Computed values

CsZnAuSe2 (cesium zinc gold selenide) (Cmme), temperature: 900, bands: hse06, doping: 19
functional: r2SCAN's bands fitted to HSE06's (with spin-orbit coupling)
signed HSE06+SOC energy gap of the underlying bands (negative = overlap): 2.66 eV

CsCu3TiSe4 (cesium copper titanium selenide) (P21/m)
functional: r2SCAN's bands fitted to HSE06's (with spin-orbit coupling)
signed HSE06+SOC energy gap of the underlying bands (negative = overlap): 2.11 eV

ThOTe (P4/nmm), temperature: 600, bands: hse06, doping: 20
functional: r2SCAN's bands fitted to HSE06's (with spin-orbit coupling)
signed HSE06+SOC energy gap of the underlying bands (negative = overlap): 0.49 eV

Pb3CdSe4 (lead cadmium selenide) (R-3m), temperature: 600, bands: hse06, doping: 19
functional: r2SCAN's bands fitted to HSE06's (with spin-orbit coupling)
signed HSE06+SOC energy gap of the underlying bands (negative = overlap): 0.43 eV

HgBeTe2 (mercury beryllium telluride) (I-42d), temperature: 300, bands: hse06, doping: 18
functional: r2SCAN's bands fitted to HSE06's (with spin-orbit coupling)
signed HSE06+SOC energy gap of the underlying bands (negative = overlap): 1.56 eV

CdAlSbTe (R3m), temperature: 600, bands: hse06, doping: 20
functional: r2SCAN's bands fitted to HSE06's (with spin-orbit coupling)
signed HSE06+SOC energy gap of the underlying bands (negative = overlap): 1.52 eV

ottemannite Sn2S3 (Pnma), temperature: 600, bands: hse06, doping: 19
functional: r2SCAN's bands fitted to HSE06's (with spin-orbit coupling)
signed HSE06+SOC energy gap of the underlying bands (negative = overlap): 1.05 eV

ZnTe (zinc telluride) (F-43m), temperature: 900, bands: hse06, doping: 20
functional: r2SCAN's bands fitted to HSE06's (with spin-orbit coupling)
signed HSE06+SOC energy gap of the underlying bands (negative = overlap): 2.02 eV

Sr3P2 (strontium phosphide) (I-42d), temperature: 600, bands: hse06, doping: 20
functional: r2SCAN's bands fitted to HSE06's (with spin-orbit coupling)
signed HSE06+SOC energy gap of the underlying bands (negative = overlap): 0.65 eV

La4In4O11 (lanthanum indium oxide) (P1), temperature: 900, bands: hse06, doping: 19
functional: r2SCAN's bands fitted to HSE06's (with spin-orbit coupling)
signed HSE06+SOC energy gap of the underlying bands (negative = overlap): 2.04 eV

BiS2 (C2/m), temperature: 600, bands: hse06, doping: 19
functional: r2SCAN's bands fitted to HSE06's (with spin-orbit coupling)
signed HSE06+SOC energy gap of the underlying bands (negative = overlap): 1.23 eV

CdP2 (P63/mmc)
functional: r2SCAN's bands fitted to HSE06's (with spin-orbit coupling)
signed HSE06+SOC energy gap of the underlying bands (negative = overlap): -0.53 eV